First-principles data

Task: estimate the r²SCAN+rVV10 result for LiNNi (space group P-6m2).
Answer: density 3.55 g/cc, crystal binding energy relative to isolated atoms 3.85 eV per atom and density of states at the Fermi energy 0.41 per eV per atom

Task: estimate the r²SCAN, for the best-conducting or the mean polarisation result for Ca4Ga3Si5 (space group Pmm2) (remark: above a zero of ε1 at 1.80 eV that is too damped to count).
Answer: lowest plasmon energy (best-conducting or mean polarization) 13.89 eV